Calculated properties

At the ωB97X-D3(BJ) level, the product complex for CH3CH2SH + Si(OCH3)(OSiH3)3 → Si(OH)(OSiH3)3 + CH3CH2SCH3 in the gas phase (singlet; second reactant: a molecular model of a methoxy group; surface modeled: silica) shows a distance between the C and S atoms that become bonded in the reaction of 1.80 angstrom and a MBO(C–S) for the bond formed during the reaction of 1.02. According to ωB97X-D3(BJ), gaseous HCS⁻ (singlet, anion of: thioformyl radical) has a C–S interatomic distance of 1.665 angstrom, a C–H interatomic distance of 1.116 angstrom and a bond angle ∠(H–C–S) of 106 °. According to ωB97X-D3(BJ), gaseous CS (name: carbon monosulfide) has a C–S interatomic distance of 1.523 angstrom.